C11H21O2P [P-1]; r2SCAN+rVV10; bulk modulus B0 10 GPa
Ba12Pd6Au [No. 204]; r2SCAN; bulk modulus B0 16 GPa
Ca2La [Cmcm]; r2SCAN; bulk modulus B0 20 GPa
KHCO2 [No. 63]; r2SCAN; bulk modulus B0 23 GPa
Mg3InGaO6 [R3m]; r2SCAN; bulk modulus B0 150 GPa
BaIr2Zn2B [No. 123]; r2SCAN; bulk modulus B0 105 GPa
ErMgAg [No. 189]; r2SCAN; bulk modulus B0 64 GPa
UAsSe [No. 129]; r2SCAN; bulk modulus B0 83 GPa; vs measured: bulk modulus = 99 GPa
ScHfNiSi2 [No. 12]; r2SCAN; bulk modulus B0 150 GPa
La2NiIn [P4/mmm]; r2SCAN; bulk modulus B0 55 GPa
CoNb4S8 [No. 194]; r2SCAN; bulk modulus B0 76 GPa
LaNiPdP2 [No. 129]; r2SCAN; bulk modulus B0 136 GPa
BaMn2Si2O7 [C2/c]; r2SCAN+U; bulk modulus B0 67 GPa
GdCo2Si2 [No. 139]; r2SCAN; bulk modulus B0 151 GPa
spodiosite-type Ca2(AsO4)Cl; r2SCAN; bulk modulus B0 64 GPa
Sr3Pt2Sn3 [No. 63]; r2SCAN; bulk modulus B0 55 GPa
GeNTe [No. 12]; r2SCAN+rVV10; bulk modulus B0 17 GPa
AuSbOS [No. 4]; r2SCAN; bulk modulus B0 15 GPa
CuAs2O6 [No. 12]; r2SCAN; bulk modulus B0 156 GPa
Sc2FeZn3 [No. 166]; r2SCAN; bulk modulus B0 94 GPa
Mg2B [No. 166]; r2SCAN; bulk modulus B0 69 GPa
Cr2Ga [No. 139]; r2SCAN; bulk modulus B0 98 GPa
Ag5HgSbO6 [No. 163]; r2SCAN; bulk modulus B0 115 GPa
Ta2VS6 [No. 8]; r2SCAN+rVV10; bulk modulus B0 49 GPa